Formula & Space group & Theory & Remark & ΔH$_f$ [eV/atom] & experiment \\
\hline
Hf$_3$Mo$_2$N$_5$ & R$\bar{3}$m, no. 166 & PBE & doubtful: it includes the strain energy of another functional's geometry & -1.1 & - \\
BaAu2 & P6/mmm & r²SCAN & - & -0.8 & - \\
CuAl$_2$B$_6$ & C2/m, no. 12 & PBEsol & - & 0.0 & - \\
TbCr$_4$In$_8$ & Fmm2, no. 42 & PBE & - & 0.1 & - \\
Sr$_3$HfZrO$_7$ & I4mm, no. 107 & SevenNet-l3i5 (machine-learned potential) & - & -3.2 & - \\
Cu$_2$CdPb & Fm$\bar{3}$m, no. 225 & PET-OMat-S (machine-learned potential) & - & 0.2 & - \\
SnSiO$_3$ & R32, no. 155 & LDA & doubtful: it includes the strain energy of another functional's geometry & -2.0 & - \\
Ge$_2$HfSnO$_6$ & P4/mmm, no. 123 & r²SCAN & doubtful: it includes the strain energy of another functional's geometry & -1.7 & - \\
GaB$_4$N$_3$As$_2$ & R3m, no. 160 & PBEsol & - & -0.1 & - \\
HfZrVN$_3$ & P3m1, no. 156 & r²SCAN & doubtful & -1.6 & - \\
CuAu-ordered copper indium ditelluride & - & LDA & - & -0.2 & CuInTe2 (I-42d): formation enthalpy -107.1 kJ/mol \\
Pb$_3$HgSTe$_3$ & P3m1, no. 156 & PBE & - & -0.2 & - \\
VMoGeSi3 & Amm2 & SCAN & doubtful: it includes the strain energy of another functional's geometry & -0.3 & - \\
Sn$_2$Si$_3$CGe$_4$ & R3m, no. 160 & r²SCAN & doubtful: it includes the strain energy of another functional's geometry & 0.4 & - \\
PbSi$_7$ & Pm, no. 6 & PBE & - & 0.2 & - \\
TaSbSe5 & I4mm & PBE & - & 0.0 & - \\
ZrTa$_3$Si$_4$ & Pmm2, no. 25 & PBEsol & - & -0.4 & - \\
Y$_3$Mn$_2$Bi$_3$O$_{14}$ & R$\bar{3}$m, no. 166 & PBE+U & - & -2.4 & - \\
GdCuS$_2$ & P2$_1$/c, no. 14 & PBE+U & - & -1.6 & - \\
AuBiS$_2$ & P3m1, no. 156 & LDA & doubtful: it includes the strain energy of another functional's geometry & 0.0 & - \\
Ca2FeMoBi4 & P-4m2 & PBE & - & -0.1 & - \\
Cs$_3$ScBr$_6$ & Fm$\bar{3}$m, no. 225 & r²SCAN & - & -2.1 & - \\
PdAuGe2 & Pmn21 & SCAN & - & -0.3 & - \\
In2GaPAs2 & Imm2 & LDA & - & -0.2 & - \\